Computed values

[HSE06-D3(BJ)//r²SCAN+rVV10] OH-terminated amorphous SiO2 (4.1 OH nm⁻²), reaction O-H* + MoO2Cl2 → O-MoO2Cl* + HCl at a full inhibitor layer of 1,3-diisopropylimidazol-2-ylidene (bound by IiPr + H* → C9H17N2*; 0.7 per nm²), 1.45 nm² supercell (remark: not checked against measurements; from a constrained structure, not a true saddle; one patch of a glass that a learned potential made; the slab has a lower form): energy of the transition state with respect to the separated reactants = -0.66 eV, ETS − EIS, with the adsorbed state as initial state (IS) = 0.99 eV